## PtPdGeSi (Cm, no. 8)
PET-OMAD-S (machine-learned potential) results
volume: 15.3 Å³ per atom

## CrMnSe2 (P4/mmm)
DFT (PBE) results
volume: 19.3 Å³ per atom

## NaSn2AsBr2 (P-6m2, no. 187)
SevenNet-l3i5 (machine-learned potential) results
volume: 29.9 Å³ per atom

## intermetallic Cu2Co3Ni3 (R-3m, no. 166)
DFT (PBE) results
volume: 11.2 Å³ per atom

## strontium titanium tin oxide Sr2TiSnO6 (I4/m, no. 87), (100) plane strained biaxially by -3%
DFT (PBEsol) results
volume: 12.1 Å³ per atom

## Sr2TiRuO6 (P4/mmm)
DFT (PBEsol) results
volume: 11.8 Å³ per atom

## Fe2CoNi5 (Pmmm), -2.4% biaxial strain in the (100) plane
DFT (PBEsol) results
volume: 10.4 Å³ per atom

## ordered In0.5Al0.5BP2 (Amm2, no. 38), +2% [001] uniaxial strain
r2SCAN meta-GGA results
volume: 17.0 Å³ per atom